First-principles data

Q: What does HSE03 give for a (11-20) slab of Gadox (Gd2O2S) (3.8-Å-thick slab)?
A: The total magnetic moment per atom is 2.80 μB per atom.

Q: What does PBEsol give for thallium cobalt bismuth chloride (TlCoBiCl6) (P312)?
A: The total magnetic moment per atom is 0.33 μB per atom.

Q: What does HSE06 give for barium gallium iron selenide (Ba8Ga3FeSe4) (Cm)?
A: The total magnetic moment per atom is 0.15 μB per atom.

Task: estimate the PBEsol result for MoWIr2Rh6Ni6 (I-42m).
Answer: total magnetic moment per atom 0.10 μB per atom

Task: estimate the PBEsol result for a (10-11) film of iron tin germanide (Fe3SnGe) (approximately 8 Å thick, indexed in the ordered unit cell, with Os on the outermost Fe sites).
Answer: total magnetic moment per atom 0.95 μB per atom

Task: estimate the PBEsol result for CeHg3 (P63/mmc).
Answer: total magnetic moment per atom 0.20 μB per atom

Task: estimate the PBEsol result for a (100) slab of uranium vanadium carbide (UVC2) (Pnma) (8.3-Å-thick slab).
Answer: total magnetic moment per atom 0.23 μB per atom

Task: estimate the HISS result for the (010) surface of MnFe3PtNi3 (Imm2) (9.0 Å film).
Answer: total magnetic moment per atom 2.11 μB per atom